First-principles data

We ran r²SCAN+rVV10 on the Im$\bar{3}$m Li(100)/P4/mmm Ba$_{2}$Nb$_{5}$O$_{9}$(001) interface and found that its work of separation is 1.93 J/m², its shortest distance across is 1.89 Å and its contact potential is -0.0618 eV.